Calculated properties

When Nb<sub>3</sub>S<sub>4</sub> (#176) is calculated with r2SCAN meta-GGA, the current spin polarisation (positive for majority spin) is 0.00 %, the smallest principal plasma frequency is 0.86 eV, the maximum plasma frequency over all directions is 2.73 eV, the resistivity–mean free path product is 40.7 10⁻¹⁶ Ω m², the best-axis ρλ product is 18.1 10⁻¹⁶ Ω m² and the ρλ figure of merit along the least favorable axis is 108.6 10⁻¹⁶ Ω m².
We ran r2SCAN meta-GGA on Ta<sub>2</sub>Pd (#69) and found that its current spin polarisation (positive for majority spin) is 0.00 %, its smallest principal plasma frequency is 4.92 eV, its maximum plasma frequency over all directions is 6.93 eV, its resistivity–mean free path product is 8.4 10⁻¹⁶ Ω m², its best-axis ρλ product is 5.4 10⁻¹⁶ Ω m² and its ρλ figure of merit along the least favorable axis is 12.1 10⁻¹⁶ Ω m².
We ran r2SCAN+rVV10 on MoP<sub>2</sub> (#36) and found that its current spin polarisation (positive for majority spin) is 0.00 %, its root-mean-square band velocity at E<sub>F</sub> is 3.82 10⁵ m/s, its smallest principal plasma frequency is 1.83 eV, its resistivity–mean free path product is 48.3 10⁻¹⁶ Ω m², its best-axis ρλ product is 34.7 10⁻¹⁶ Ω m² and its ρλ figure of merit along the least favorable axis is 93.1 10⁻¹⁶ Ω m².
We ran r2SCAN meta-GGA on ZrPd<sub>6</sub>Zn (#123) and found that its current spin polarisation (positive for majority spin) is 0.00 %, its smallest principal plasma frequency is 3.79 eV, its maximum plasma frequency over all directions is 4.22 eV, its resistivity–mean free path product is 15.7 10⁻¹⁶ Ω m², its best-axis ρλ product is 12.6 10⁻¹⁶ Ω m² and its ρλ figure of merit along the least favorable axis is 17.9 10⁻¹⁶ Ω m².
We ran r2SCAN meta-GGA on D019 Ti3In (P63/mmc) and found that its current spin polarisation (positive for majority spin) is 0.00 %, its smallest principal plasma frequency is 1.86 eV, its maximum plasma frequency over all directions is 2.87 eV, its resistivity–mean free path product is 23.9 10⁻¹⁶ Ω m², its best-axis ρλ product is 15.6 10⁻¹⁶ Ω m² and its ρλ figure of merit along the least favorable axis is 32.5 10⁻¹⁶ Ω m².
When Sr<sub>2</sub>InAl<sub>3</sub> (#8) is calculated with r2SCAN meta-GGA, the current spin polarisation (positive for majority spin) is 0.00 %, the smallest principal plasma frequency is 1.93 eV, the maximum plasma frequency over all directions is 3.09 eV, the resistivity–mean free path product is 49.1 10⁻¹⁶ Ω m², the best-axis ρλ product is 34.1 10⁻¹⁶ Ω m² and the ρλ figure of merit along the least favorable axis is 75.1 10⁻¹⁶ Ω m².
When LiHfS<sub>2</sub> (#160) is calculated with r2SCAN+rVV10, the current spin polarisation (positive for majority spin) is 0.00 %, the root-mean-square band velocity at E<sub>F</sub> is 6.31 10⁵ m/s, the smallest principal plasma frequency is 1.18 eV, the resistivity–mean free path product is 17.0 10⁻¹⁶ Ω m², the best-axis ρλ product is 11.7 10⁻¹⁶ Ω m² and the ρλ figure of merit along the least favorable axis is 188.0 10⁻¹⁶ Ω m².
We ran r2SCAN meta-GGA on La<sub>4</sub>Ga<sub>3</sub>Ge (#25) and found that its current spin polarisation (positive for majority spin) is 31 %, its smallest principal plasma frequency is 1.57 eV, its maximum plasma frequency over all directions is 3.16 eV, its resistivity–mean free path product is 32.3 10⁻¹⁶ Ω m², its best-axis ρλ product is 17.2 10⁻¹⁶ Ω m² and its ρλ figure of merit along the least favorable axis is 61.7 10⁻¹⁶ Ω m².
When L12 CuAu<sub>3</sub> is calculated with r2SCAN meta-GGA, the current spin polarisation (positive for majority spin) is 0.00 %, the smallest principal plasma frequency is 7.85 eV, the maximum plasma frequency over all directions is 7.85 eV, the resistivity–mean free path product is 10.1 10⁻¹⁶ Ω m², the best-axis ρλ product is 10.1 10⁻¹⁶ Ω m² and the ρλ figure of merit along the least favorable axis is 10.1 10⁻¹⁶ Ω m².
We ran r2SCAN meta-GGA on Li2SrAg2 (I4/mmm) and found that its current spin polarisation (positive for majority spin) is 0.00 %, its smallest principal plasma frequency is 4.29 eV, its maximum plasma frequency over all directions is 6.43 eV, its resistivity–mean free path product is 15.2 10⁻¹⁶ Ω m², its best-axis ρλ product is 10.0 10⁻¹⁶ Ω m² and its ρλ figure of merit along the least favorable axis is 20.6 10⁻¹⁶ Ω m².
When HfTi3N4 (Pm-3m) is calculated with r2SCAN meta-GGA, the current spin polarisation (positive for majority spin) is 0.00 %, the smallest principal plasma frequency is 7.35 eV, the maximum plasma frequency over all directions is 7.35 eV, the resistivity–mean free path product is 6.7 10⁻¹⁶ Ω m², the best-axis ρλ product is 6.7 10⁻¹⁶ Ω m² and the ρλ figure of merit along the least favorable axis is 6.7 10⁻¹⁶ Ω m².
When ThRe2Al10 (Cmcm) is calculated with r2SCAN meta-GGA, the current spin polarisation (positive for majority spin) is 0.00 %, the smallest principal plasma frequency is 2.09 eV, the maximum plasma frequency over all directions is 2.50 eV, the resistivity–mean free path product is 27.4 10⁻¹⁶ Ω m², the best-axis ρλ product is 24.6 10⁻¹⁶ Ω m² and the ρλ figure of merit along the least favorable axis is 30.9 10⁻¹⁶ Ω m².
When Ni<sub>3</sub>GeH (#221) is calculated with r2SCAN+rVV10, the current spin polarisation (positive for majority spin) is 19 %, the root-mean-square band velocity at E<sub>F</sub> is 3.20 10⁵ m/s, the smallest principal plasma frequency is 4.70 eV, the resistivity–mean free path product is 8.1 10⁻¹⁶ Ω m², the best-axis ρλ product is 8.1 10⁻¹⁶ Ω m² and the ρλ figure of merit along the least favorable axis is 8.1 10⁻¹⁶ Ω m².
We ran r2SCAN meta-GGA on Y3SiS2 (Immm) and found that its current spin polarisation (positive for majority spin) is 0.00 %, its smallest principal plasma frequency is 3.70 eV, its maximum plasma frequency over all directions is 4.46 eV, its resistivity–mean free path product is 22.7 10⁻¹⁶ Ω m², its best-axis ρλ product is 20.1 10⁻¹⁶ Ω m² and its ρλ figure of merit along the least favorable axis is 26.1 10⁻¹⁶ Ω m².
When Zr<sub>4</sub>TaN<sub>4</sub> (#87) is calculated with r2SCAN meta-GGA, the current spin polarisation (positive for majority spin) is 0.00 %, the smallest principal plasma frequency is 2.86 eV, the maximum plasma frequency over all directions is 3.77 eV, the resistivity–mean free path product is 21.1 10⁻¹⁶ Ω m², the best-axis ρλ product is 18.3 10⁻¹⁶ Ω m² and the ρλ figure of merit along the least favorable axis is 30.1 10⁻¹⁶ Ω m².
When NbNi5Cu2 (I4/mmm) is calculated with r2SCAN meta-GGA, the current spin polarisation (positive for majority spin) is 0.00 %, the smallest principal plasma frequency is 2.75 eV, the maximum plasma frequency over all directions is 3.60 eV, the resistivity–mean free path product is 19.5 10⁻¹⁶ Ω m², the best-axis ρλ product is 16.7 10⁻¹⁶ Ω m² and the ρλ figure of merit along the least favorable axis is 21.3 10⁻¹⁶ Ω m².
We ran r2SCAN meta-GGA on V<sub>2</sub>B<sub>3</sub> (#63) and found that its current spin polarisation (positive for majority spin) is 0.00 %, its smallest principal plasma frequency is 4.03 eV, its maximum plasma frequency over all directions is 5.07 eV, its resistivity–mean free path product is 10.3 10⁻¹⁶ Ω m², its best-axis ρλ product is 8.2 10⁻¹⁶ Ω m² and its ρλ figure of merit along the least favorable axis is 13.2 10⁻¹⁶ Ω m².
We ran r2SCAN meta-GGA on Ti5Ga3B (P63/mcm) and found that its current spin polarisation (positive for majority spin) is 0.00 %, its smallest principal plasma frequency is 1.43 eV, its maximum plasma frequency over all directions is 2.50 eV, its resistivity–mean free path product is 30.7 10⁻¹⁶ Ω m², its best-axis ρλ product is 18.5 10⁻¹⁶ Ω m² and its ρλ figure of merit along the least favorable axis is 45.9 10⁻¹⁶ Ω m².
We ran r2SCAN meta-GGA on Pt<sub>3</sub>Cu<sub>4</sub>Zn (#71) and found that its current spin polarisation (positive for majority spin) is 0.00 %, its smallest principal plasma frequency is 4.46 eV, its maximum plasma frequency over all directions is 5.68 eV, its resistivity–mean free path product is 13.8 10⁻¹⁶ Ω m², its best-axis ρλ product is 11.7 10⁻¹⁶ Ω m² and its ρλ figure of merit along the least favorable axis is 16.7 10⁻¹⁶ Ω m².
When MgTaN<sub>2</sub> (#166) is calculated with r2SCAN meta-GGA, the current spin polarisation (positive for majority spin) is 0.00 %, the smallest principal plasma frequency is 2.87 eV, the maximum plasma frequency over all directions is 6.63 eV, the resistivity–mean free path product is 11.1 10⁻¹⁶ Ω m², the best-axis ρλ product is 8.2 10⁻¹⁶ Ω m² and the ρλ figure of merit along the least favorable axis is 41.3 10⁻¹⁶ Ω m².
We ran r2SCAN meta-GGA on BaOsSi (P4/nmm) and found that its current spin polarisation (positive for majority spin) is 0.00 %, its smallest principal plasma frequency is 1.07 eV, its maximum plasma frequency over all directions is 2.69 eV, its resistivity–mean free path product is 33.1 10⁻¹⁶ Ω m², its best-axis ρλ product is 24.4 10⁻¹⁶ Ω m² and its ρλ figure of merit along the least favorable axis is 115.5 10⁻¹⁶ Ω m².
When HfGe (Cmcm) is calculated with r2SCAN meta-GGA, the current spin polarisation (positive for majority spin) is 0.00 %, the smallest principal plasma frequency is 3.39 eV, the maximum plasma frequency over all directions is 4.07 eV, the resistivity–mean free path product is 21.3 10⁻¹⁶ Ω m², the best-axis ρλ product is 19.1 10⁻¹⁶ Ω m² and the ρλ figure of merit along the least favorable axis is 27.0 10⁻¹⁶ Ω m².
We ran r2SCAN meta-GGA on Sr2Ta15O32 (R-3) and found that its current spin polarisation (positive for majority spin) is 0.00 %, its smallest principal plasma frequency is 0.49 eV, its maximum plasma frequency over all directions is 0.62 eV, its resistivity–mean free path product is 120.4 10⁻¹⁶ Ω m², its best-axis ρλ product is 108.1 10⁻¹⁶ Ω m² and its ρλ figure of merit along the least favorable axis is 155.9 10⁻¹⁶ Ω m².
When Sr<sub>2</sub>IrGa (#160) is calculated with r2SCAN meta-GGA, the current spin polarisation (positive for majority spin) is 0.00 %, the smallest principal plasma frequency is 2.72 eV, the maximum plasma frequency over all directions is 3.60 eV, the resistivity–mean free path product is 22.6 10⁻¹⁶ Ω m², the best-axis ρλ product is 20.3 10⁻¹⁶ Ω m² and the ρλ figure of merit along the least favorable axis is 29.0 10⁻¹⁶ Ω m².